First-principles data

hexagonal calcium gold silicide (CaAuSi) (space group No. 187); rSCAN; theoretical band gap: 0.00 eV
tetragonal ordered Ga0.5Al0.5N (space group No. 115), (001)-plane biaxial strain: -0.8%; LDA; theoretical band gap: 2.96 eV
rhombohedral Zn2SnSiO6 (space group No. 146), (11-20)-plane biaxial strain: +3.6%; N12-SX; theoretical band gap: 3.62 eV
TiSi2C3 (space group P3m1), at 5 GPa; TASK; theoretical band gap: 1.41 eV